LAK run on tetragonal Al₅P₄As [I-4m2] finished: volume = 21 Å³ per atom
PET-MAD-S 1.6 (machine-learned potential) run on tetragonal Zr₂HfN₃ [I4/mmm], under biaxial strain of -1% in the (100) plane finished: volume = 12 Å³ per atom